[DFT-PBEsol] Ge2Sb2Se5 (Cm), +0.8% biaxial strain in the (010) plane: volume = 25.5 Å^3/atom
[PET-OMat-S (machine-learned potential)] L11 NiCu (R-3m), +1% biaxial strain in the (0001) plane: elastic strain energy = 2.473 meV/atom, ⟨σ_∥⟩ (tension positive) = 3.448 GPa
[DFT-r2SCAN] CuNiSe2 (#156), biaxial ε_∥ = +1%, (0001) plane: lattice strain Δd/d_0 of the (0001) planes = -0.683 %
[SevenNet-l3i5 (machine-learned potential)] CuCoP (#189) (remark: doubtful: it relaxed to a cell whose proportions differ from the given one's by over 8%): frequency of the lowest Γ-point optical mode (negative values denote imaginary frequencies) = -146.4 cm⁻¹